Simulation summary

According to DD-PBE0 on HSE06 geometries, the O(As)-V(Ga) associate in zinc-blende GaAs (F-43m) (charge 0, spin 1, about Cs symmetry, nucleus: As with 4 Ga at 2.45 to 2.47 Å, 4.09 Å from the atom with the most spin, mean of 2 alike) has a ⁷⁵As nuclear quadrupole coupling constant of 8.82 MHz and a N↑ − N↓ in the atom's Voronoi cell of 0.038 electrons.